First-principles data

indium gallium oxide (amorphous, 3 In per 1 Ga), O atom (bonded to 2 In and 1 Ga; 3.08 Å from the defect) at an O vacancy holding two H (charge +2; as one H on metal and a hydroxyl; the missing O was bonded to 1 In and 2 Ga; nearest metals In at 1.8 Å, Ga at 1.8 Å, Ga at 2.7 Å, Ga at 2.9 Å and Ga at 3.5 Å) by DFT-r2SCAN (remark: not checked against measurements; a learned potential made the glass; without the cell's charged background, about 0.2 eV higher per unit of positive charge; with the core hole its sign may differ) => O 1s binding energy shift in the initial-state approximation, relative to the O mean in the pristine film 0.03 eV, O 1s binding energy shift without final-state effects, relative to the same atom in the absence of the defect 0.27 eV
HfO4Zr (space group No. 7), point defect Pt(Hf), spin-polarized, total moment 0 μB at charge state 0 and 1 μB at charge state -1 by DFT-HSE06 (remark: from an extrapolated curve; such barriers missed their lab check, and real ones can be far lower) => electron capture barrier Eb (classical, CCD, initial charge state q = 0) 0.16 eV
adatom on Cu(111), reaction Cu(acac)2* → Cu(acac)2(g) at the added Cu atom (originally bonded to 3 Cu), 1.37 nm² surface cell by RPBE//r²SCAN+rVV10 (remark: not checked against measurements; crowded by its periodic images) => energy required for desorption of the etch product -1.07 eV
HfSi (space group No. 62), Hf–vacancy pair on the Si sublattice by DFT-r2SCAN (remark: not checked against measurements; uses lower magnetic states in which it wasn't relaxed) => association energy (positive means attraction) for Si vacancy and Hf on Si's site 1.40 eV
decomposition of adsorbed CH3CCH2N(CH3)CH3 to adsorbed N(CH3)2 and adsorbed CH3CCH2 on Ni/Si-terminated NiSi(111) by rev-vdW-DF2 (remark: this method missed its lab check) => ETS − EIS, with the adsorbed reactant as initial state 1.02 eV
gas-phase dissociation SnMe2Cl2 → SnMeCl2 + CH3 by r²SCAN-D4//ωB97X-D3(BJ) (remark: not checked against measurements) => energy required to break the bond at T = 0 K 2.60 eV
CuAu-type As2GaIn, point defect C(i), alloy with ordered site occupancies, in the most stable geometry found along its diffusion pathway by DFT-r2SCAN (remark: a rival form or path lies close; not checked against measurements) => relaxation volume in charge state +2 with the Fermi level at the valence band maximum 19.4 Å³, V_rel (q = +2, EF = CBM) 50.2 Å³
adsorbed SiF2I2 on Si-terminated tetragonal MoSi2(112) by rev-vdW-DF2 => r_max(F–Si), adsorbate-internal bonds 1.60 Å, r_max(Si–I), adsorbate-internal bonds 2.44 Å
Ni(PF3)* dissociation to Ni* + PF3* over Si-terminated NiSi2(111) by r²SCAN+rVV10//rev-vdW-DF2 (remark: the same calculation in rev-vdW-DF2 missed its lab check) => ETS − EIS, with the adsorbed reactant as initial state 1.42 eV
dissociation of CuHF into CuF and H in the gas phase by B2GP-PLYP-D3(BJ)//ωB97X-D3(BJ) (remark: not checked against measurements) => energy required to break the bond at T = 0 K 1.30 eV
wurtzite AlN (space group No. 186), point defect Fe(Al), defects with charge +1 and 4 unpaired electrons, no phonon scattering by free carriers, mean over crystal directions by PBEsol (partly with r²SCAN force constants) + T-matrix and Boltzmann transport (remark: the same calculation in r2SCAN missed its lab check on dopants that give free carriers; the defect's scattering is probably a little low; leaves out scattering by the defect's spin or reorientation; the force constants are rough; sensitive to a small gap between the defect's levels) => lattice contribution to the thermal conductivity at 300 K with 1 × 10¹⁷ defects per cm³ 312 W m⁻¹ K⁻¹, lattice thermal conductivity at 300 K for a defect concentration of 1 × 10¹⁸ cm⁻³ 304 W m⁻¹ K⁻¹, 300 K lattice thermal conductivity at a defect density of 1E19 cm-3 249 W m⁻¹ K⁻¹, lattice heat conductivity for 1 × 10²⁰ defects per cubic centimetre at 300 K 123 W m⁻¹ K⁻¹, lattice thermal conductivity κL (300 K, 1e21 defects/cm³) 38.9 W m⁻¹ K⁻¹
am-Ga2O3, Ga atom (neighbours O at 1.83, 1.85, 1.86 and 1.88 Å; nearest metal Ga at 2.94 Å; 3.86 Å from the defect) at an O vacancy holding two H (charge +1; as one H on metal and a hydroxyl; the missing O was bonded to 3 Ga; nearest metals Ga at 1.9 Å, Ga at 1.9 Å, Ga at 2.5 Å, Ga at 3.3 Å and Ga at 3.5 Å) by DFT-r2SCAN (remark: a learned potential made the glass; this form is never the stable one in HSE06) => spin-up minus spin-down s-electron count in the atomic PAW sphere 0.006 electrons, l = 1 projected spin population in the atom's PAW augmentation sphere 0.004 electrons, spin-up minus spin-down d occupation in the atom's PAW sphere 0.001 electrons
Si2H6 at the mono-H-terminated Si(111) surface, one H per topmost Si, 0.87 intact molecules per nm² by ωB97M-V//r²SCAN+rVV10 (remark: not checked against measurements) => adsorption energy E_ads (negative = exothermic) -0.27 eV
S_W in W(110) (site depth 4.4 Å) by BEEF-vdW on rescaled rev-vdW-DF2 geometries (remark: the same calculation in rev-vdW-DF2 missed its lab check on pure metals) => substitution energy of S for W (S referenced to gas-phase H2S minus H2, W to solid W) 2.52 eV
amorphous SiO2 surface bearing 4.1 OH groups per nm², reaction O-H* + Ru(EtCp)(dmpd) → O-Ru(EtCp)* + Hdmpd (Ru(EtCp)(dmpd) = (2,4-dimethylpentadienyl)(ethylcyclopentadienyl)ruthenium) at a full inhibitor layer of butylphosphonic acid (bound by BuPO3H2 + OH* → PC4H10O3* + H2O; 3.4 per nm²), cell footprint 1.45 nm², gas pressure set to 10 Pa by transition-state theory on HSE06-D3(BJ)//r²SCAN+rVV10 (remark: not checked against measurements; from a constrained structure, not a true saddle; one patch of a glass that a learned potential made; the slab has a lower form; with estimated vibrations) => base-10 logarithm of the unimolecular rate constant from the adsorbed state in s⁻¹ at 250 °C -22.9
reaction Mo(N(CH3)2)4* → Mo(N(CH3)2)3* + N(CH3)2* on Mo(110) precovered with 9.1 NH per nm², surface cell area 1.75 nm² by rev-vdW-DF2 (remark: the barrier may be too high, as the path starts above the reactants' lowest state; the layer rearranges into a higher form than its reference, and a lower one may exist) => Mo-N separation at the saddle point for the dissociating bond 2.28 Å, imaginary frequency of the transition state (magnitude, rigid slab) 72 cm^-1, Bader charge on the adsorbate in the transition state (net) -0.80 e, E_ZPE(TS) − E_ZPE(IS) -0.01 eV
bare C54 TiSi2(001) surface, HfCl4 adsorbed on a full inhibitor layer of aniline (bound by aniline → C6H6N* + H*; 4.5 per nm²), less one molecule per cell,, 1.57 nm² supercell by transition-state theory on rev-vdW-DF2//r²SCAN+rVV10 (remark: not checked against measurements; the slab has a lower form; with estimated vibrations) => log10 of the first-order rate constant for molecular desorption in s⁻¹ at 150 °C 12.2
pair of neutral Y and Zr atoms in vacuum, lowest state identified, atoms colliding head-on, vs. initial relative kinetic energy by scalar-relativistic ωB97M-V (remark: not checked against measurements) => internuclear separation at closest approach for E = 1 eV 1.974 Å, internuclear separation at closest approach for E = 3 eV 1.856 Å, internuclear separation at closest approach for E = 10 eV 1.664 Å, internuclear separation at closest approach for E = 30 eV 1.441 Å, internuclear separation at closest approach for E = 100 eV 1.164 Å, internuclear separation at closest approach for E = 300 eV 0.909 Å
monoclinic HfO2, Vac(O)–Sn(Hf), lowest-energy configuration for each charge state by DFT-HSE06 (remark: the supercell may bias an open shell's anisotropy; it may have changed its form; not checked against measurements) => Fermi level above EV at which the stable charge state changes between 0 and -1, with -2% biaxial strain in the (001) plane 5.023 eV
bare CoSi2(111), ending in a Si-Co-Si trilayer, surface Si atom (bonded to 3 Co and 3 Si, and to F of the adsorbate; level with the adsorbate-free surface's top heavy atom; one of 3 alike) beside reacted WF6 (split into F5W (on Co and Si) and F (on Si)), coverage 0.91 per nm² by PBEsol ΔSCF on r²SCAN+rVV10 geometries (remark: its lab check passed, but had no case like this; other products may be lower) => Si 2p3/2 binding energy (referenced to the Fermi level, calibrated to one measured line) 100.12 eV, Si 2p3/2 binding energy shift relative to the substrate peak 0.55 eV
L12 Ir3Ti by r²SCAN + Boltzmann transport with electron-phonon scattering (remark: this method missed its lab check) => phonon-limited electrical resistivity at 295 K 12.7 uOhm cm, electron mean free path λ at 295 K, from the ρλ product and the phonon-limited resistivity 6.34 nm
[Cr(H2O)6]³⁺(aq) + HPO4²⁻(aq) ⇌ [Cr(HPO4)(H2O)5]⁺(aq) + H2O, ligand, in any protonation state: phosphate by LC-ωPBE-D3(BJ)/SMD//B3LYP-D4 with no outer waters (remark: the same calculation in ωB97M-V/SMD missed its lab check; the method's mean absolute error on like measurements is 8.8 log units) => log10 of the association constant at 25 °C 26.1
Ni2Si (space group No. 62), Ni excess of 0.2 at.% by PBEsol + transition-state theory with r²SCAN vibrations (remark: the same calculation in r2SCAN missed its lab check on diffusion in compounds; a lower path may exist) => Arrhenius activation energy of the b-axis net-transport diffusion coefficient (not the tracer one) of Si at 300 °C 1.64 eV, lg D of Si parallel to b at 100 °C, mass-transport diffusivity rather than tracer diffusivity, D in cm² s⁻¹ -28.0, lg D of Si parallel to b at 300 °C, mass-transport diffusivity rather than tracer diffusivity, D in cm² s⁻¹ -20.2, lg D of Si parallel to b at 400 °C, mass-transport diffusivity rather than tracer diffusivity, D in cm² s⁻¹ -18.1
V_O + 2 F near the a-Al2O3/a-InGaZn4O7 interface, 1.9 angstroms inside the Al2O3 (amorphous) from interface 1 by HISS (remark: one site in one model; shallow levels aren't counted) => equilibrium charge state for EF = E_VBM of a-InGaZn4O7 2 e, stable charge state at the CBM of amorphous InGaZn4O7 0.00 e
SiClI2 on the Si-terminated (10-12) surface of TaSi2 by optB88-vdW//rev-vdW-DF2 (remark: the same calculation in rev-vdW-DF2 missed its lab check) => E_form using HCl, SiH4, HI and H2 gases as references -3.55 eV
the gas-phase ion-pair formation e⁻ + Sb(OEt) → Sb⁻ + OEt⁺ (rearranged) + e⁻ by PBE0-D3(BJ)//ωB97X-D3(BJ) (remark: not checked against measurements) => reaction threshold energy from thermochemistry at 0 K 7.72 eV
the gas-phase dissociative ionization e⁻ + ZrF2(NMe2) → ZrF(NMe2) + F⁺ + 2 e⁻ by ωB97M-V//ωB97X-D3(BJ) (remark: not checked against measurements; a ground state's spin is unsure) => reaction threshold energy from thermochemistry at 0 K 24.49 eV
pair of neutral Ar and Ti atoms in vacuum, lowest electronic state obtained, classical binary collision, repulsive part of the potential only, energy in the centre-of-mass frame by scalar-relativistic CCSD(T) (remark: not checked against measurements; less sure, as one determinant describes the pair poorly) => momentum transfer cross-section σmt at a collision energy of 1000 eV 0.943 Å², momentum transfer cross-section σmt at a collision energy of 3000 eV 0.421 Å²
amorphous InGaZnO4 of low density (4.75 g/cm³), Zn atom (neighbours O at 1.92, 1.92, 1.99 and 2.08 Å; nearest metal Ga at 3.04 Å; 3.24 Å from the defect) at interstitial H (charge 0; as H on metal; nearest metals Zn at 1.6 Å, In at 2.1 Å, Zn at 3.2 Å, In at 3.5 Å and Ga at 3.6 Å) by DFT-r2SCAN (remark: a learned potential made the glass; the structure isn't a minimum in HSE06; this form is never the stable one in HSE06) => spin-up minus spin-down s-electron count in the atomic PAW sphere -0.002 electrons, l = 1 projected spin population in the atom's PAW augmentation sphere -0.002 electrons, spin-up minus spin-down d occupation in the atom's PAW sphere 0.013 electrons
gallium zinc oxide (amorphous, 2 Ga per 1 Zn), Ga atom (neighbours O at 1.82, 1.90 and 1.91 Å; H at 1.58 Å; nearest metal Ga at 3.23 Å; 1.58 Å from the defect) at an O vacancy holding two H (charge 0; as two H on metals; the missing O was bonded to 3 Ga; nearest metals Ga at 1.9 Å, Ga at 2.0 Å, Ga at 2.4 Å, Ga at 3.3 Å and Ga at 3.4 Å) by r²SCAN ΔSCF (remark: not checked against measurements; a learned potential made the glass) => Ga 2p core-level binding energy shift relative to the Ga average in the defect-free film 0.35 eV
amorphous phase of In-Ga-Zn-O with 2:2:1 cation stoichiometry, In atom (bonded to 6 O; to 5 O without the defect; 2.64 Å from the defect) at interstitial H (charge -1; as a hydroxyl; nearest metals Ga at 2.4 Å, In at 2.6 Å, In at 2.6 Å, In at 2.6 Å and In at 2.9 Å) by DFT-r2SCAN (remark: such values missed their lab check, which had only other elements; a learned potential made the glass; it may ionize in a larger cell; metals trap two of the electrons, and in HSE06 such forms are almost never as stable as charge +1) => C_Q (e²qQ/h) of ¹¹⁵In 195 MHz, asymmetry parameter η of the electric field gradient tensor 0.21
N_O-H complex near the a-HfO2/a-InGaZn4O7 interface, 2.7 angstroms inside the InGaZn4O7 (amorphous) from interface 1 by TASK (remark: one site in one model; a metastable level in HSE06; the passivant doesn't stay bonded at the defect; includes a wider rearrangement of the stack; its depth differs with its charge; the same calculation in HSE06 missed its lab check) => E(+4/+3) − EV, with EV of amorphous InGaZn4O7 1.22 eV